Calculations on the O interstitial at SiO₂/4H-SiC interfaces on the two polar faces (7.2 Å into the 4H-SiC from interface 1, the Si face, (0001), of 4H-SiC against SiO2, bonded to 1 C + 2 Si at charge +2, bonded to 4 Si at charge -2) with HISS (remark: one site in one model; the same calculation in HSE06 missed its lab check) yield an effective correlation energy U_eff at charge state -1 of -3.52 eV.